First-principles data

## TiZr3Ra4O12 (No. 123)
r2SCAN results
G-modulus: 102 GPa
elastic modulus: 254 GPa

## La2MgZrO6 (P21/c)
r2SCAN+U results
G-modulus: 77 GPa
elastic modulus: 197 GPa

## η-carbide Fe6W6C
r2SCAN results
G-modulus: 134 GPa
elastic modulus: 345 GPa

## PbLa3O (No. 221)
r2SCAN results
G-modulus: 35 GPa
elastic modulus: 91 GPa